Q: What does r2SCAN+D3(BJ) give for a sheet of AsSeCl (P63mc) (5 layers) (remark: doubtful)?
A: The workfunction is 7.03 eV.

Q: What does DFT-HSE06 give for Sn2In2Sr3(100) (Immm) (11.4 Å thick layer)?
A: The workfunction is 3.75 eV.

Task: estimate the DFT-PBEsol result for a film, in (10-10) orientation, of Nb3Ti3GeSi2 (thickness ≈ 12 Å, indices referred to the ordered cell, Sn substituted for the outermost Si).
Answer: workfunction 4.37 eV

Task: estimate the HSE12s result for PtSrBaGe(11-20) (R3m) (8.8 Å thick layer).
Answer: workfunction 2.68 eV

Q: What does DFT (LDA) give for a (10-10) film of CuSe2 (about 10 Å thick, with Te for the outermost Se)?
A: The workfunction is 4.88 eV.

Q: What does v2-sregTM give for NiIrScY(110) (F-43m) (4.6 Å thick layer)?
A: The workfunction is 3.19 eV.

Task: estimate the DFT-r2SCAN result for the (10-10) surface of Ti5Ni7 (P-3m1) (8.2 Å film).
Answer: workfunction 4.15 eV

Task: estimate the PBEsol+SOC result for UGe3(111) (Pm-3m) (9.6 Å thick layer).
Answer: workfunction 4.11 eV

Task: estimate the DFT-r2SCAN result for a film, in (100) orientation, of IrRu3Hf4 (roughly 11 Å in thickness, a {110} face of the cubic parent, outermost ruthenium substituted with cobalt).
Answer: workfunction 4.22 eV

Task: estimate the DFT-r2SCAN result for IrTi4Zr(100) (C2/m) (16.1 Å thick layer).
Answer: workfunction 3.49 eV

Task: estimate the DFT-PBEsol result for VScB4(11-20) (P6/mmm) (6.0 Å thick layer).
Answer: workfunction 4.61 eV

Task: estimate the DFT-HSE06 result for a film, in (110) orientation, of Al2FeMn (thickness t ≈ 8 Å) (remark: doubtful).
Answer: workfunction 4.59 eV